Formula	Space group	System	observed	Theory	Result
14H-silicon carbide	-	-	SiC (phase not stated): formation enthalpy -65.3 kJ/mol (298 K, marked uncertain)	WC	formation energy per atom -0.26 eV atom⁻¹
VWSi2	Pmmm	-	-	LDA	mean atomic volume 13.2 Å³ per atom
InGa4PSb4	R3m	+2% biaxial strain in the (10-10) plane	-	PBEsol	mean atomic volume 28.7 Å³ per atom
rutile hafnia	-	-	HfO2 (phase not stated): band gap 5.8 eV (approximate)	TPSS	calculated energy band gap 4.02 eV